[HSE06] Cd6SSeTe4 (space group P3m1), neutral Se-on-Te antisite (site 1 of 4), 36-atom cell, from the pure elements (remark: doubtful: it includes the strain energy of another functional's geometry): formation enthalpy = -0.38 eV
[r2SCAN] RuCa2Si2 (space group #12): unit-cell edge length a = 10.90 Å, b-axis length = 4.289 Å, unit-cell parameter c = 10.31 Å, density ρ = 3.797 g/cm^3, average nearest-neighbour interatomic distance = 2.636 Å, angle β between the conventional lattice vectors a and c = 120.6 °
[mTASK] AuCu5 (space group Cmmm), neutral Au vacancy, 36-atom cell: density of states within about 0.4 eV of the Fermi energy = 0.274 states/eV per atom
[PBEsol] TaCr2 (space group Fd-3m), Cd substituting for Cr, 1 in 16: substitution energy = 2.08 eV
[rev-vdW-DF2] PtTiSe2Te2 (space group #8) (remark: doubtful: it relaxed to a cell whose proportions differ from the given one's by over 8%): cell volume per atom = 23.8 Å³/atom
[HISS] Pd12RhCo2 (space group #12) (remark: doubtful: the cells may be in different spin or electronic states, so their differences needn't come from the stated change): density of states within about 0.4 eV of the Fermi energy = 0.367 states/eV per atom
[PBEsol] AuSbS2 (space group #2), (001) surface, 11.9 Å film: surface energy γ = 0.22 J/m²
[GAM] ordered Ba2Si0.5Ge0.5Te4 (space group #6): cell volume per atom = 41.5 Å³/atom
[HSE06] SnHfO4 (space group #13): separation of the closest pair of atoms = 2.027 Å
[LDA] AlRe8TiZr2 (space group #156): density of states within about 0.4 eV of the Fermi energy = 0.813 states/eV per atom
[MACE-MPA-0 (machine-learned potential)] ZnBeSi2P4 (space group #82), copper-on-zinc substitution (Cu_{Zn}), 1 in 4: substitution energy = 0.53 eV
[r2SCAN] ordered Ge0.5Sn1.5SiC (space group #1): mean nearest-neighbour (NN) distance of carbon for a coordination number of 4 = 2.163 Å
[r2SCAN] AlIn2P3 (space group #6), zinc-on-aluminum substitution (Zn_{Al}) (site 2 of 2), 1 in 4: unit-cell edge length a = 7.029 Å, b-axis length = 4.059 Å, unit-cell parameter c = 10.01 Å, ⟨d⟩ from the doped site to its 4 NNs = 2.397 Å, volume change per atom = -0.259 %
[r2SCAN] FeY7I12 (space group #148), zirconium-on-yttrium substitution (Zr_{Y}) (6-fold site), 1 in 14 (remark: doubtful): net magnetic moment of the simulation cell (spin only) = 1 μ_B, largest on-site spin moment = 1.305 μ_B
[r2SCAN] Ga9In2Mg (space group #123): density of states within about 0.4 eV of the Fermi energy = 0.348 states/eV per atom
[r2SCAN] La3PAs2 (space group #71), (100) surface, 8.6 Å film: ionization energy = 3.55 eV